Simulation summary

V2SSe2Te (P3m1) / rVV10 / elastic constant C13 19.22 GPa / elastic constant C33 44.98 GPa / elastic constant C44 12.07 GPa / largest spin moment on one atom 1.155 μB / Poisson's ratio (Hill average) 0.288
CsZnAs (P6_3/mmc, hexagonal) / PBEsol / elastic constant C13 9.15 GPa / elastic constant C33 53.71 GPa / elastic constant C44 14.82 GPa / Poisson's ratio (Hill average) 0.227 / longitudinal speed of sound in a polycrystal 3.544 km/s / transverse speed of sound in a polycrystal 2.106 km/s
Ca2BiCl (R-3m) / optB88-vdW / elastic constant C13 18.91 GPa / elastic constant C33 31.59 GPa / elastic constant C44 15.67 GPa / Poisson's ratio (Hill average) 0.309 / longitudinal speed of sound in a polycrystal 3.175 km/s / transverse speed of sound in a polycrystal 1.671 km/s
ordered AlP0.2As0.8 (I-4m2, tetragonal) / PBEsol / elastic constant C13 56.63 GPa / elastic constant C33 111.3 GPa / elastic constant C44 52.78 GPa / Poisson's ratio (Hill average) 0.270 / Vickers hardness (empirical estimate) 6.148 GPa / longitudinal speed of sound in a polycrystal 6.113 km/s
AgZn2InSe4 (I-42m) / PBEsol / elastic constant C13 51.44 GPa / elastic constant C33 77.76 GPa / elastic constant C44 28.43 GPa / Poisson's ratio (Hill average) 0.346 / longitudinal speed of sound in a polycrystal 3.924 km/s / transverse speed of sound in a polycrystal 1.905 km/s
BaCoNiAs2 (I-4m2) / PBEsol / elastic constant C13 68.56 GPa / elastic constant C33 94.60 GPa / elastic constant C44 46.91 GPa / largest spin moment on one atom 0.582 μB / Poisson's ratio (Hill average) 0.323 / longitudinal speed of sound in a polycrystal 4.053 km/s
Y2SSeH2 (P-3m1, trigonal) / vdW-DF3-opt2 / elastic constant C13 41.93 GPa / elastic constant C33 176.0 GPa / elastic constant C44 72.91 GPa / Poisson's ratio (Hill average) 0.189 / longitudinal speed of sound in a polycrystal 6.020 km/s / transverse speed of sound in a polycrystal 3.728 km/s
KLiMgTe2 (P3m1, trigonal) / vdW-DF3-opt2 / elastic constant C13 13.17 GPa / elastic constant C33 38.33 GPa / elastic constant C44 15.74 GPa / Poisson's ratio (Hill average) 0.249 / longitudinal speed of sound in a polycrystal 3.533 km/s / transverse speed of sound in a polycrystal 2.041 km/s
TiV2 (I4/mmm) / PBEsol / elastic constant C13 112.7 GPa / elastic constant C33 250.2 GPa / elastic constant C44 19.24 GPa / Drude plasma energy (mean over directions) 5.236 eV / Drude plasma energy (in the basal plane) 5.613 eV / Drude plasma energy (along c) 4.388 eV
PbPtWO6 (P312, trigonal) / PBEsol / elastic constant C13 72.64 GPa / elastic constant C33 95.58 GPa / elastic constant C44 40.86 GPa / Poisson's ratio (Hill average) 0.328 / longitudinal speed of sound in a polycrystal 4.157 km/s / transverse speed of sound in a polycrystal 2.101 km/s
Ca3S2Te (P-3m1, trigonal) / PBEsol+D3(BJ) / elastic constant C13 39.87 GPa / elastic constant C33 94.79 GPa / elastic constant C44 50.36 GPa / Poisson's ratio (Hill average) 0.228 / longitudinal speed of sound in a polycrystal 5.531 km/s / transverse speed of sound in a polycrystal 3.281 km/s
ordered AlP0.6As0.4 (I-4m2, tetragonal) / PBEsol / elastic constant C13 61.30 GPa / elastic constant C33 118.9 GPa / elastic constant C44 55.90 GPa / Poisson's ratio (Hill average) 0.273 / Vickers hardness (empirical estimate) 6.520 GPa / longitudinal speed of sound in a polycrystal 6.869 km/s
LiThNS (R-3m) / optPBE-vdW / elastic constant C13 47.73 GPa / elastic constant C33 128.1 GPa / elastic constant C44 51.21 GPa / Poisson's ratio (Hill average) 0.266 / longitudinal speed of sound in a polycrystal 4.816 km/s / transverse speed of sound in a polycrystal 2.718 km/s
Li2HgGeTe4 (I-42m, tetragonal) / PBEsol / elastic constant C13 22.45 GPa / elastic constant C33 33.45 GPa / elastic constant C44 7.12 GPa / Poisson's ratio (Hill average) 0.358 / longitudinal speed of sound in a polycrystal 2.731 km/s / transverse speed of sound in a polycrystal 1.284 km/s
HfAu2 (I4/mmm, tetragonal) / PBEsol / elastic constant C13 137.4 GPa / elastic constant C33 313.0 GPa / elastic constant C44 70.99 GPa / Poisson's ratio (Hill average) 0.397
CdHg2Zn2S5 (I-4m2) / PBEsol / elastic constant C13 59.35 GPa / elastic constant C33 87.27 GPa / elastic constant C44 29.87 GPa / Poisson's ratio (Hill average) 0.355 / longitudinal speed of sound in a polycrystal 4.029 km/s / transverse speed of sound in a polycrystal 1.910 km/s
BeZn4SSe4 (R3m, rhombohedral) / PBEsol / elastic constant C13 40.83 GPa / elastic constant C33 134.3 GPa / elastic constant C44 28.73 GPa / Poisson's ratio (Hill average) 0.298 / longitudinal speed of sound in a polycrystal 4.771 km/s / transverse speed of sound in a polycrystal 2.561 km/s
ordered Hg0.25Zn0.75S0.75Se0.25 (R3m, rhombohedral) / PBEsol / elastic constant C13 44.25 GPa / elastic constant C33 120.5 GPa / elastic constant C44 22.93 GPa / Poisson's ratio (Hill average) 0.332 / longitudinal speed of sound in a polycrystal 4.363 km/s / transverse speed of sound in a polycrystal 2.190 km/s
ZrHf2SSe5 (P3m1, trigonal) / rVV10 / elastic constant C13 11.49 GPa / elastic constant C33 43.46 GPa / elastic constant C44 10.97 GPa / Poisson's ratio (Hill average) 0.236
ScAgSe2 (P-42_1m, tetragonal) / LDA / elastic constant C13 62.37 GPa / elastic constant C33 95.44 GPa / elastic constant C44 43.56 GPa / Poisson's ratio (Hill average) 0.301 / longitudinal speed of sound in a polycrystal 4.345 km/s / transverse speed of sound in a polycrystal 2.320 km/s
Ca2AuCu (P4/mmm) / PBEsol / elastic constant C13 39.73 GPa / elastic constant C33 74.33 GPa / elastic constant C44 27.39 GPa / Drude plasma energy (mean over directions) 6.352 eV / Drude plasma energy (in the basal plane) 6.422 eV / Drude plasma energy (along c) 6.209 eV
TlCdRhI6 (P312) / PBEsol / elastic constant C13 12.31 GPa / elastic constant C33 17.37 GPa / elastic constant C44 8.21 GPa / Poisson's ratio (Hill average) 0.340 / longitudinal speed of sound in a polycrystal 2.122 km/s / transverse speed of sound in a polycrystal 1.046 km/s
WPtAu (I4mm, tetragonal) / PBEsol / elastic constant C13 192.6 GPa / elastic constant C33 347.2 GPa / elastic constant C44 87.94 GPa / Drude plasma energy (mean over directions) 5.960 eV / Drude plasma energy (in the basal plane) 6.323 eV / resistivity times mean free path, ρλ (mean over directions) 9.475 10⁻¹⁶ Ω m²
CaAu2In (P4/mmm, tetragonal) / HSE06 / elastic constant C13 52.73 GPa / elastic constant C33 90.49 GPa / elastic constant C44 24.20 GPa / Poisson's ratio (Hill average) 0.341 / longitudinal speed of sound in a polycrystal 3.026 km/s / transverse speed of sound in a polycrystal 1.488 km/s